DFT results

formula & symmetry & system & theory & result & measured \\
\hline
tungsten disulfide (WS2) & No. 194 & - & r2SCAN with independent particles and HSE06's gap & polarization-dependent absorption edge shift 0.57 eV; electronic contribution to the relative permittivity at the independent-particle level 11.46; photovoltaic efficiency limit for an absorber thickness of 500 nm 6.4 %; absorption coefficient at 589 nm 0.00 per μm & WS2 (3R, R3m): electronic permittivity = 6.8 (along c, 77 K, derived from reflectance at 0.83 um, liquid-nitrogen temperature) \\
calcium manganite (CaMnO3) & No. 62 & - & r2SCAN+U with independent particles and r2SCAN+U's gap & polarization-dependent absorption edge shift 0.02 eV; electronic contribution to the relative permittivity at the independent-particle level 8.12; absorption coefficient at 589 nm 23.48 per μm; photovoltaic efficiency limit for an absorber thickness of 50 nm 23.5 % & - \\
KInSe & No. 31 & gap: HSE06, wavelength: 589, thickness: 500 & r2SCAN+rVV10 with independent particles and HSE06's gap & polarization-dependent absorption edge shift 0.54 eV; absorption coefficient at 589 nm 5.52 per μm; photovoltaic efficiency limit for an absorber thickness of 500 nm 26.6 %; electronic contribution to the relative permittivity at the independent-particle level 6.65 & - \\
orthorhombic indium monosulfide & - & - & r2SCAN with independent particles and HSE06's gap & polarization-dependent absorption edge shift 0.35 eV; electronic contribution to the relative permittivity at the independent-particle level 8.34; photovoltaic efficiency limit for an absorber thickness of 500 nm 10.0 %; absorption coefficient at 589 nm 0.00 per μm & - \\
HgZnSi2As4 & No. 82 & gap: own, wavelength: 1064, thickness: 500 & r2SCAN with independent particles and HSEsol's gap & polarization-dependent absorption edge shift 0.05 eV; absorption coefficient at 1064 nm 0.00 per μm; photovoltaic efficiency limit for an absorber thickness of 500 nm 27.5 %; electronic contribution to the relative permittivity at the independent-particle level 11.80 & - \\
Cu6Ge2HI6Br & No. 156 & - & r2SCAN with independent particles and HSE06's gap & polarization-dependent absorption edge shift 1.59 eV; electronic contribution to the relative permittivity at the independent-particle level 6.30; photovoltaic efficiency limit for an absorber thickness of 500 nm 26.2 %; absorption coefficient at 589 nm 1.37 per μm & - \\
YHfZrPt2AuSb4 & No. 24 & - & r2SCAN with independent particles and HSE06's gap & polarization-dependent absorption edge shift 0.12 eV; electronic contribution to the relative permittivity at the independent-particle level 24.22; photovoltaic efficiency limit for an absorber thickness of 30 nm 16.6 %; absorption coefficient at 589 nm 63.56 per μm & - \\
LiMg11HgAu5Al6O24 & P-1 & - & r2SCAN with independent particles and HSE06's gap & polarization-dependent absorption edge shift 2.32 eV; electronic contribution to the relative permittivity at the independent-particle level 5.00; photovoltaic efficiency limit for an absorber thickness of 500 nm 13.5 %; absorption coefficient at 589 nm 0.00 per μm & - \\